First-principles data

With r2SCAN meta-GGA, we obtain for Ga4AlAs2Sb3 (Imm2) (+2% biaxial strain parallel to (100)) an average volume per atom of 27.2 Å^3/atom.
With GGA-PBEsol, we obtain for aluminium sulfide (I41md) a calculated band-gap energy of 2.99 eV. In the lab, Al2S3 (P61) shows a band gap of 4.1 eV.
With r2SCAN meta-GGA, we obtain for In2Ga3Sb5 (Cm) an average volume per atom of 31.3 Å^3/atom.
With HSE06 hybrid DFT, we obtain for Li2SiSe3 (Cmc21) a calculated minimum direct energy gap of 3.507 eV and an optical transition energy (median) of 7.262 eV.
With MS-B86bl, we obtain for NaCdF3 (Pm-3m) (remark: doubtful) a reciprocal of the direction-averaged inverse hole effective mass of 1.041 m_0.
With r2SCAN meta-GGA, we obtain for Ca4Zr3O10 (I4/mmm) (lattice fixed to that of Sr4Zr3O10) a mean nearest-neighbor separation of 2.200 Å and a Ca-site bond distance averaged over the first neighbor shell of 2.897 Å.
Calculations on BaGa2PbO6 (R-3) with N12 yield a heat of formation of -1.79 eV atom⁻¹.
Calculations on NbRuGe (P-6m2) with PBEsol+DMFT yield a largest lasting magnetic moment of any d shell in the paramagnetic regime of 0.104 Bohr magnetons, a maximum equal-time d-shell moment of 1.732 Bohr magnetons and a quasi-particle mass in units of the bare band mass of 1.121.
With GGA-PBEsol, we obtain for BaCaRuBO6 (F-43m) (remark: not the ground state) an average DOS within approximately ±0.2 eV of the Fermi level of 0.524 states/eV per atom, a spin polarization around the Fermi energy of -6.07 % and a maximum local spin moment of 0.574 Bohr magnetons.
Calculations on Zr2HgAl (P4/mmm) with GGA-PBEsol yield an elastic stiffness coefficient c13 of 94.54 GPa, an elastic stiffness coefficient c33 of 160.3 GPa, an elastic stiffness coefficient c44 of 85.70 GPa, a Poisson's ratio (Voigt–Reuss–Hill average) of 0.316, an aggregate compressional wave velocity VP of 4.511 km/s and a polycrystalline transverse sound velocity of 2.340 km/s.
Calculations on Mn5C3 (I4/mcm) (on the lattice of Mn5B3) with r2SCAN meta-GGA yield an average DOS within approximately ±0.4 eV of the Fermi level of 0.525 states/eV per atom, a spin polarization around the Fermi energy of 48.41 %, a Poisson's ratio (Voigt–Reuss–Hill average) of 0.298, an aggregate compressional wave velocity VP of 6.449 km/s, a polycrystalline transverse sound velocity of 3.461 km/s and a θD from elastic constants of 550.7 K.
Calculations on BaZnIn (P63/mmc) with PET-OMAD-S (machine-learned potential) yield a lowest optical-branch frequency at the BZ center (negative for an imaginary mode) of 29.03 1/cm.